We ran DFT (PBEsol) on S4SnV (P21/c, #14) and found that its longitudinal acoustic velocity (polycrystalline average) is 4.995 km s⁻¹, its transverse acoustic velocity vT in polycrystalline form is 2.938 km s⁻¹ and its elastic Debye temperature θD is 365.1 K.